Calculated properties

Compound  Symmetry  Case  Functional  Volume [Å³ per atom]
Y₂CdP₂Br₂  R3m, rhombohedral  -0.75% biaxial strain parallel to (0001)  DFT-PBE  29.7